r2SCAN+rVV10 gives NaCl-type lanthanum monoselenide an elastic constant (C11) of 188 GPa, an elastic constant (C12) of 20.3 GPa and an elastic constant (C44) of 16.7 GPa.
DFT (r2SCAN) predicts that Ag3O4 (silver(II,III) oxide) in P2_1/c, No. 14 has an elastic constant (C44) of 42.9 GPa, an elastic constant (C55) of 24.6 GPa, an elastic constant (C66) of 35.2 GPa, an elastic constant (C15) of -5.5 GPa, an elastic constant (C25) of -10.4 GPa and an elastic constant (C35) of -17.4 GPa.
DFT (r2SCAN) gives Pd2Mg2Si3 in C2/m, No. 12 an elastic constant (C11) of 182 GPa, an elastic constant (C12) of 66.6 GPa, an elastic constant (C13) of 83.3 GPa, an elastic constant (C22) of 214 GPa, an elastic constant (C23) of 102 GPa and an elastic constant (C33) of 168 GPa.
DFT (r2SCAN) predicts that Pd6Mg5Y in P2/m, No. 10 has an elastic constant (C11) of 148 GPa, an elastic constant (C12) of 91.6 GPa, an elastic constant (C13) of 57.8 GPa, an elastic constant (C22) of 126 GPa, an elastic constant (C23) of 86.2 GPa and an elastic constant (C33) of 150 GPa.
DFT (r2SCAN) gives Ti3TaN in C2/m an elastic constant (C44) of 101 GPa, an elastic constant (C55) of 55.6 GPa, an elastic constant (C66) of 99.1 GPa, an elastic constant (C15) of -32.8 GPa, an elastic constant (C25) of -6.3 GPa and an elastic constant (C35) of 47.3 GPa.
DFT (r2SCAN) gives GaCoMg in Imma, No. 74 an elastic constant (C44) of 81.2 GPa, an elastic constant (C55) of 77.8 GPa and an elastic constant (C66) of 49.8 GPa.
DFT (r2SCAN) predicts that Co6ZrSi4 in P-6m2, No. 187 has an elastic constant (C11) of 354 GPa, an elastic constant (C12) of 129 GPa, an elastic constant (C13) of 144 GPa, an elastic constant (C33) of 350 GPa and an elastic constant (C44) of 133 GPa.
r2SCAN+rVV10 gives ThTe2I2 in C2/m, No. 12 an elastic constant (C46) of -0.4 GPa.
DFT (r2SCAN) predicts that Mg14AgSn in P4/mmm has an elastic constant (C11) of 74.3 GPa, an elastic constant (C12) of 18.7 GPa, an elastic constant (C13) of 37.1 GPa, an elastic constant (C33) of 56.0 GPa, an elastic constant (C44) of 28.1 GPa and an elastic constant (C66) of 13.9 GPa.
DFT (r2SCAN) gives Al2Sr in Imma, No. 74 an elastic constant (C11) of 100 GPa, an elastic constant (C12) of 19.7 GPa, an elastic constant (C13) of 28.8 GPa, an elastic constant (C22) of 94.7 GPa, an elastic constant (C23) of 30.2 GPa and an elastic constant (C33) of 75.4 GPa.
r2SCAN+U+rVV10 gives alpha-VTeO4 an elastic constant (C46) of 2.9 GPa.
DFT (r2SCAN) predicts that SnGaIn2Ba in Imm2, No. 44 has an elastic constant (C11) of 57.9 GPa, an elastic constant (C12) of 45.6 GPa, an elastic constant (C13) of 22.2 GPa, an elastic constant (C22) of 49.8 GPa, an elastic constant (C23) of 32.4 GPa and an elastic constant (C33) of 72.6 GPa.